Computed values

* orthorhombic vanadium disilicide (VSi2) [Fddd], under biaxial strain of -1% in the (100) plane: r²SCAN (remark: without LO-TO splitting) maximum zone-center phonon frequency (no LO-TO splitting) 497 cm⁻¹